Simulation summary

LAK gives CdGePAs [I212121] (remark: doubtful: it includes the strain energy of another functional's geometry) an energy of formation of -0.2 eV/atom.
r2SCAN+SOC predicts that Pb4SSeTe2 [R3m] (remark: doubtful: it includes the strain energy of another functional's geometry) has an energy of formation of -0.4 eV/atom.
DFT (PBEsol) gives InLi2O4Rh [P2/m, no. 10] an energy of formation of -1.5 eV/atom.
DFT (PBEsol) gives HI2K [R-3m, no. 166] an energy of formation of -0.9 eV/atom.